Simulation summary

- methylated a-SiO2 slab modeling SiOCH, bearing 2.8 Si-CH3 groups and 1.4 OH groups per nm², reaction [C4H12NSi]* + Ru(acac)2(CO)2 → [C4H12NSi]Ru(acac)2(CO)* + CO (Ru(acac)2(CO)2 = bis(acetylacetonato)dicarbonylruthenium) at a full inhibitor layer of bis(dimethylamino)dimethylsilane (bound by SiMe2(NMe2)2 + H* → SiC4H12N* + C2H7N; 0.7 per nm²), 1.45 nm² cell, gas at 10 Pa: transition-state theory on optB88-vdW//r2SCAN+rVV10 (remark: not checked against measurements; one patch of a glass that a learned potential made; the slab may have a lower form; with estimated vibrations) log10 of the surface reaction rate constant relative to the adsorbed state, k in s⁻¹, T = 250 °C -9.3
- ZrCl4 adsorbed on silicon (100)-(2×1) terminated with one F per dimer atom, coverage 0.85 per nm², intact: r2SCAN+rVV10 (remark: at best metastable, as a reacted form is lower in r2SCAN+rVV10) d_min(Zr_ads-F_surf) 2.65 angstrom, largest change in Zr-Cl bond length on adsorption 0.042 angstrom